- wurtzite GaN (P63mc), B on Ga's site next to Fe on Ga's site, net spin 5 μB at charge 0 and 4 μB at charge -1: HISS ΔQ in the one-dimensional configuration coordinate diagram (0/-1) 1.02 amu^½ Å, maximum atomic displacement between charge states 0 and -1 0.09 angstrom
- alpha-Al2O3, Ga–H complex (Ga_Al–H_i), overall spin moment 0 μB when the defect charge is +1, 1 μB when it is 0, metastable arrangement when it is +1: r2SCAN (remark: one charge is never the lowest (negative U)) ΔQ in the one-dimensional configuration coordinate diagram (+1/0) 2.22 amu^½ Å, maximum atomic displacement between charge states +1 and 0 1.03 angstrom
- hexagonal La2O3, Hf on the La site (Hf_La), overall spin moment 1 μB when the defect charge is 0, 0 μB when it is -1, metastable arrangement when it is 0: r2SCAN (remark: one charge is never the lowest (negative U)) ΔQ in the one-dimensional configuration coordinate diagram (0/-1) 2.19 amu^½ Å, maximum atomic displacement between charge states 0 and -1 0.09 angstrom
- interstitial O atom close to the interface of amorphous HfO2 with single-layer MoS2, 0.2 Å into the monolayer MoS2 from interface 2, bonded to 1 Hf + 1 S at charge 0, bonded to 1 H + 2 Hf at charge -2: HSE06+D3(BJ) (remark: one site in one model; a metastable level; the defect moves or rebonds away from this site; its depth differs with its charge; this method missed its lab check; includes rebonding) ΔQ = (Σ mi ΔR_i²)^½ between charge states -1 and -2 20.3 amu^½ Å
- diamond cubic Si (Fd-3m), Ga on Si's site next to interstitial Cr, net spin 4 μB at charge +1 and 5 μB at charge 0: HISS ΔQ in the one-dimensional configuration coordinate diagram (+1/0) 1.21 amu^½ Å, maximum atomic displacement between charge states +1 and 0 0.08 angstrom
- baddeleyite-type HfO2, hafnium–oxygen divacancy (V_Hf–V_O), at the O site with 3 Hf neighbors (average distance 2.08 Å), spin moment 1 μB in the +1 charge state and 0 μB in the 0 charge state: DD-r2SCAN ΔQ in the one-dimensional configuration coordinate diagram (+1/0) 4.69 amu^½ Å, maximum atomic displacement between charge states +1 and 0 0.41 angstrom
- gallium arsenide GaAs, As–vacancy complex (As_Ga–V_Ga), total spin moment of 2 μB in the +1 charge state and 1 μB in the 0 charge state: HISS (remark: the same atoms are lower as another defect; the spin is unsure) ΔQ in the one-dimensional configuration coordinate diagram (+1/0) 3.68 amu^½ Å, maximum atomic displacement between charge states +1 and 0 0.28 angstrom
- interstitial O near the interface of SiO2 on Si0.5Ge0.5(001) strained to Si, Si0.5Ge0.5 side of interface 1, 1.7 Å in, coordinated by 2 Si when charged 0 and by 3 Si when charged -2: HSE06 (remark: one site in one model; one charge is only metastable; its depth differs with its charge; this method missed its lab check; includes rebonding) ΔQ = (Σ mi ΔR_i²)^½ between charge states 0 and -2 18.0 amu^½ Å
- 4H-SiC (P63mc), Sc on Si's site next to a vacancy of Si, on the hexagonal site of Si and the quasi-cubic site of Si, net spin 3 μB at charge -2 and 2 μB at charge -3: r2SCAN (remark: the same atoms are lower as another defect; the spin is unsure; the pair isn't bound at some charges) ΔQ in the one-dimensional configuration coordinate diagram (-2/-3) 1.49 amu^½ Å, maximum atomic displacement between charge states -2 and -3 0.18 angstrom
- cubic ZnS, Ni on the Zn site (Ni_Zn), total spin moment of 2 μB in the 0 charge state and 1 μB in the -1 charge state: r2SCAN ΔQ in the one-dimensional configuration coordinate diagram (0/-1) 1.96 amu^½ Å, maximum atomic displacement between charge states 0 and -1 0.10 angstrom
- monoclinic ZrO2, Pd on the Zr site (Pd_Zr), total spin moment of 0 μB in the 0 charge state and 1 μB in the -1 charge state: DD-r2SCAN ΔQ in the one-dimensional configuration coordinate diagram (0/-1) 1.96 amu^½ Å, maximum atomic displacement between charge states 0 and -1 0.24 angstrom
- alpha-quartz GeO2 (P3121), Y on Ge's site, net spin 1 μB at charge 0 and 0 μB at charge -1: HSE06 (remark: the same atoms are lower as another defect) ΔQ in the one-dimensional configuration coordinate diagram (0/-1) 8.63 amu^½ Å, maximum atomic displacement between charge states 0 and -1 0.75 angstrom
- rutile (TiO2), Tc on the Ti site (Tc_Ti), total spin moment of 2 μB in the -1 charge state and 3 μB in the -2 charge state: HISS (remark: depends on the cell's size) ΔQ in the one-dimensional configuration coordinate diagram (-1/-2) 1.34 amu^½ Å, maximum atomic displacement between charge states -1 and -2 0.11 angstrom
- missing O atom near the interface of noncrystalline Al2O3 with the β-Ga2O3(-201) surface, 5.0 Å from interface 1 in a-Al2O3, coordinated by 3 Al: HSE06 (remark: one site in one model; one charge is only metastable; a lower structure may be missing; this method missed its lab check; includes rebonding) ΔQ = (Σ mi ΔR_i²)^½ between charge states +2 and 0 9.2 amu^½ Å
- vacancy on the Si site near the SiO2-on-4H-SiC(1-100) interface, in 4H-SiC, d = 5.6 Å from interface 2, site CN = 4 (C): HSE06 (remark: one site in one model; the defect moves or rebonds away from this site; this method missed its lab check; includes rebonding) ΔQ = (Σ mi ΔR_i²)^½ between charge states +1 and -1 9.4 amu^½ Å
- low quartz (SiO2), S–Zr complex (S_O–Zr_Si), total spin moment of 0 μB in the 0 charge state and 1 μB in the -1 charge state: r2SCAN ΔQ in the one-dimensional configuration coordinate diagram (0/-1) 5.07 amu^½ Å, maximum atomic displacement between charge states 0 and -1 0.37 angstrom